DFT results

Compound; Symmetry; Case; Functional; Remark; Result
ScPdGe; P-62m, hexagonal; -; MACE-MPA-0 (machine-learned potential); -; atomic volume 17.3 A^3/atom
Zn2BN2Cl; C2/c, monoclinic; -; DFT-r2SCAN; -; "lowest ω_opt(Γ) (< 0 if imaginary) 72.41 cm^-1; orientationally averaged electronic relative permittivity ε_r,∞ 4.075; n_avg (long-wavelength limit, mean over directions) 2.019"
W2Mo3C5; P-6m2; -; DFT-r2SCAN; -; bulk resistivity at room temperature 10.3 μΩ cm
AuInTe2; P1, triclinic; -; PET-OMAD-S (machine-learned potential); -; atomic volume 29.6 A^3/atom
TiNi5P; P4/mmm, tetragonal; -; DFT-HSE06; -; "elastic stiffness constant C33 303.4 GPa; elastic stiffness constant C44 77.45 GPa; Poisson's ratio (Hill) 0.346; longitudinal wave velocity of the polycrystalline aggregate 6.273 km s⁻¹; v_t (polycrystal) 3.044 km s⁻¹; Debye characteristic temperature from elastic data 451.6 K"
LiBa2AgBr6; R3, rhombohedral; -; MACE-MPA-0 (machine-learned potential); -; ΔE_f -1.81 eV atom⁻¹
K2SF4Cl2; I4/m, tetragonal; -; mBEEF; -; atomic volume 21.6 A^3/atom
AlBiO4; Cmmm, orthorhombic; -; DFT-r2SCAN; -; "ρ 7.421 g/cm3; mean nearest-neighbour distance 1.943 Å; lattice parameter a 6.471 Å; lattice parameter b 6.556 Å; unit cell dimension c 3.165 Å; average distance from the Bi site to its 6 nearest neighbors 2.095 Å"
LaIrH6; R-3m; +2.4% biaxial strain in the (11-20) plane; LDA+SOC; -; computed direct band gap 2.518 eV
HfNi5; Cmmm, orthorhombic; +3% biaxial strain in the (100) plane, other dimensions held; DFT-r2SCAN; doubtful: the average over energy may be far from the value at the Fermi level itself, and can even change the other way; average DOS within approximately ±0.2 eV of the Fermi level 1.083 states/eV per atom
C2HgN2S2; C2/m, monoclinic; -; DFT (LDA); -; computed direct band gap 2.356 eV
Ca2Zn2Sb2O; P6_3/mmc, hexagonal; -; DFT-PBEsol; -; lowest ω_opt(Γ) (< 0 if imaginary) 41.97 cm^-1